CoSnSi in P21/m; HISS; electronic density of states near the Fermi level (within about 0.2 eV): 0.225 states/eV per atom
TiRh2Zn in Pmmm; r2SCAN; electronic density of states near the Fermi level (within about 0.2 eV): 0.253 states/eV per atom; mean carrier speed at the Fermi energy: 2.509 10⁵ m/s; orientationally averaged unscreened plasma frequency: 2.426 eV; (ρλ)_avg over directions: 36.48 10⁻¹⁶ Ω m²
TaWNb2P4 in Fmm2; HSE06; electronic density of states near the Fermi level (within about 0.2 eV): 0.254 states/eV per atom
WCo2 in Cmcm; MS-B86bl; electronic density of states near the Fermi level (within about 0.2 eV): 0.999 states/eV per atom